Computed values

We ran PBE+D4 on Cd6SSe5 (P3m1) (+3.38% shear strain between [0001] and [11-20]) and found that its E_strained − E_unstrained is 1.175 meV/atom and its shear stress component is 0.389 GPa. We ran PET-OMAD-S (machine-learned potential) on ordered W0.375Mo0.625 (C2, no. 5) ((001)-plane biaxial strain: +1.2%) and found that its E_strained − E_unstrained is 5.350 meV/atom and its average in-plane stress (σxx + σyy)/2 (tensile > 0) is 4.641 GPa. We ran DFT (PBEsol) on rocksalt tin monoselenide (Fm-3m, no. 225) ((001) biaxial strain, ε∥ = +1.6%, ε⊥ = 0) and found that its E_strained − E_unstrained is 5.745 meV/atom and its average in-plane stress (σxx + σyy)/2 (tensile > 0) is 2.289 GPa. When ordered In0.5Ga0.5Se0.5Te0.5 (Fmmm, no. 69) ((001)-plane biaxial strain: +0.75%) is calculated with DFT (PBE), the E_strained − E_unstrained is 0.402 meV/atom and the average in-plane stress (σxx + σyy)/2 (tensile > 0) is 0.381 GPa. When ordered Ga0.4Al0.6P0.6As0.4 (R3m, no. 160) (+2.25% [0001] uniaxial strain) is calculated with GFN1-xTB (tight binding), the E_strained − E_unstrained is 3.788 meV/atom and the applied uniaxial stress (σ > 0 for tension) is 2.439 GPa. We ran DFT (PBEsol) on tausonite (STO) ((111)-plane biaxial strain: -0.75%) and found that its E_strained − E_unstrained is 1.736 meV/atom and its average in-plane stress (σxx + σyy)/2 (tensile > 0) is -2.876 GPa. We ran BLYP on ZrTiO4 (P2/c) (+2% biaxial strain in the (010) plane) (remark: doubtful: it includes the strain energy of another functional's geometry) and found that its E_strained − E_unstrained is -6.243 meV/atom. We ran MACE-MPA-0+D3(BJ) (machine-learned potential) on Hf2SiN4 (I-42d, no. 122) ((001) biaxial strain, ε∥ = +2.4%, ε⊥ = 0) and found that its E_strained − E_unstrained is 18.20 meV/atom and its average in-plane stress (σxx + σyy)/2 (tensile > 0) is 9.655 GPa. We ran PET-OMat-S (machine-learned potential) on ordered Sn0.25Ge0.75Se (Cm, no. 8) (sheared by +6.75% between the [001] and [010] axes) and found that its E_strained − E_unstrained is 14.54 meV/atom and its shear stress component is 2.699 GPa. We ran PET-MAD-S 1.6+D3(BJ) (machine-learned potential) on chalcopyrite AgGaSe2 (I-42d) (+3% biaxial strain in the (001) plane) and found that its E_strained − E_unstrained is 6.392 meV/atom and its average in-plane stress (σxx + σyy)/2 (tensile > 0) is 1.384 GPa. When aluminium chloride (C2/m, no. 12) ((001)-plane biaxial strain: -1.5%) is calculated with PET-MAD-S 1.6+D3(BJ) (machine-learned potential), the E_strained − E_unstrained is 3.446 meV/atom and the average in-plane stress (σxx + σyy)/2 (tensile > 0) is -1.722 GPa. We ran PET-OMAD-S (machine-learned potential) on defect chalcopyrite zinc indium selenide ((001)-plane biaxial strain: -2%) and found that its E_strained − E_unstrained is 3.341 meV/atom and its average in-plane stress (σxx + σyy)/2 (tensile > 0) is -1.047 GPa. When Li2MnF5 (C2/c, no. 15) (uniaxial [010] strain of +2%, laterally clamped) is calculated with CHGNet 0.3.0 (machine-learned potential) (remark: not the ground state), the E_strained − E_unstrained is 0.916 meV/atom and the applied uniaxial stress (σ > 0 for tension) is 1.219 GPa. We ran PET-OMAD-S (machine-learned potential) on a free-standing 2D crystal of GeBi2Te4 (-0.5% in-plane uniaxial strain perpendicular to the shortest lattice vector) and found that its E_strained − E_unstrained is 0.101 meV/atom and its σ2D (uniaxial, tensile positive) is -0.299 N/m. When ordered Hf0.6Zr0.4S0.6Se1.4 (P3m1, no. 156) ((0001)-plane biaxial strain: -0.75%) is calculated with r2SCAN+D3(BJ), the E_strained − E_unstrained is 1.354 meV/atom and the average in-plane stress (σxx + σyy)/2 (tensile > 0) is -1.188 GPa. When Ti4C3N (Pm-3m, no. 221) ((001)-plane biaxial strain: +0.8%) is calculated with GFN1-xTB (tight binding), the E_strained − E_unstrained is 2.046 meV/atom and the average in-plane stress (σxx + σyy)/2 (tensile > 0) is 3.721 GPa. We ran PET-OMat-S+D3(BJ) (machine-learned potential) on PHF2 (P212121, no. 19) ((001) biaxial strain, ε∥ = -2.25%, ε⊥ = 0) and found that its E_strained − E_unstrained is 1.293 meV/atom and its average in-plane stress (σxx + σyy)/2 (tensile > 0) is -0.756 GPa. We ran SevenNet-0 (machine-learned potential) on Co5Cu (P-6m2) (+3% biaxial strain in the (0001) plane) and found that its E_strained − E_unstrained is 25.47 meV/atom and its average in-plane stress (σxx + σyy)/2 (tensile > 0) is 12.06 GPa. We ran PET-OMat-S (machine-learned potential) on WIrO4 (Cmmm, no. 65) (-0.8% [010] uniaxial strain) (remark: doubtful: it relaxed to a cell whose proportions differ from the given one's by over 8%) and found that its E_strained − E_unstrained is 0.971 meV/atom and its applied uniaxial stress (σ > 0 for tension) is -3.224 GPa. When cesium silver antimony bromide double perovskite ((001)-plane biaxial strain: -1%) is calculated with PET-OMat-S (machine-learned potential), the E_strained − E_unstrained is 0.682 meV/atom and the average in-plane stress (σxx + σyy)/2 (tensile > 0) is -0.311 GPa. We ran Vashishta (force field) on zinc-blende InP (F-43m) (-4.5% biaxial strain in the (001) plane) and found that its E_strained − E_unstrained is 29.35 meV/atom and its average in-plane stress (σxx + σyy)/2 (tensile > 0) is -3.847 GPa. We ran DFT (PBEsol) on Sn2GeSe3 (P-3m1, no. 164) ((10-10) biaxial strain, ε∥ = +3%, ε⊥ = 0) and found that its E_strained − E_unstrained is 17.73 meV/atom and its average in-plane stress (σxx + σyy)/2 (tensile > 0) is 3.671 GPa. When WO3 (P1) (-2.25% biaxial strain in the (001) plane) is calculated with MACE-MPA-0 (machine-learned potential) (remark: doubtful), the E_strained − E_unstrained is 8.568 meV/atom and the average in-plane stress (σxx + σyy)/2 (tensile > 0) is -3.887 GPa. We ran PET-OMAD-S (machine-learned potential) on AuCuSb (Pmm2, no. 25) ((001)-plane biaxial strain: -1%) and found that its E_strained − E_unstrained is 0.546 meV/atom and its average in-plane stress (σxx + σyy)/2 (tensile > 0) is -0.411 GPa. We ran PET-MAD-S 1.6 (machine-learned potential) on Mn2FeNi (P4/mmm, no. 123) ((100) biaxial strain, ε∥ = +1.5%, ε⊥ = 0) and found that its E_strained − E_unstrained is 8.235 meV/atom and its average in-plane stress (σxx + σyy)/2 (tensile > 0) is 8.326 GPa. When Ba2SrTi3O9 (Cmmm, no. 65) ((001)-plane biaxial strain: +1%) is calculated with r2SCAN meta-GGA, the E_strained − E_unstrained is 2.472 meV/atom and the average in-plane stress (σxx + σyy)/2 (tensile > 0) is 3.422 GPa. When CsPbBr2I (P4/mmm, no. 123) ((100) biaxial strain, ε∥ = +1.6%, ε⊥ = 0) is calculated with PBE+D3 (remark: doubtful), the E_strained − E_unstrained is 3.683 meV/atom. We ran DFT (PBEsol) on PbSn4SeTe4 (I4/mmm) (+2% biaxial strain in the (001) plane, other dimensions held) and found that its E_strained − E_unstrained is 9.584 meV/atom and its average in-plane stress (σxx + σyy)/2 (tensile > 0) is 2.397 GPa. We ran PET-MAD-S 1.6 (machine-learned potential) on Cd3S2Se (C2/m, no. 12) ((001)-plane biaxial strain: -1.2%) and found that its E_strained − E_unstrained is 2.545 meV/atom and its average in-plane stress (σxx + σyy)/2 (tensile > 0) is -1.598 GPa. We ran EAM (force field) on Fe5Co2 (Fmmm, no. 69) ((001)-plane biaxial strain: -2.4%) and found that its E_strained − E_unstrained is 15.82 meV/atom and its average in-plane stress (σxx + σyy)/2 (tensile > 0) is -9.698 GPa. We ran PET-MAD-S 1.6 (machine-learned potential) on a free-standing 2D crystal of SnSSe (+1.6% in-plane biaxial strain) and found that its E_strained − E_unstrained is 5.791 meV/atom and its mean in-plane stress (σxx + σyy)/2 (negative in compression) is 1.377 N/m. We ran SevenNet-0 (machine-learned potential) on ordered Ge0.25Si0.75 (P3m1, no. 156) ((10-10)-plane biaxial strain: -1%) and found that its E_strained − E_unstrained is 1.948 meV/atom and its average in-plane stress (σxx + σyy)/2 (tensile > 0) is -1.498 GPa.